Computed values

Formula & Symmetry & Method & Highest spin magnetic moment among all atomic sites [μB] \\
\hline
MnRbKF$_5$ & Pmmm & LDA+U & 3.730 \\
PbNi$_2$Co$_2$U & Imm2 & BEEF-vdW & 0.000 \\